[r²SCAN+rVV10] BaAgI3 (C2/m): minimum silver–iodine bond distance d_min = 2.79 angstrom, minimum barium–iodine bond distance d_min = 3.45 angstrom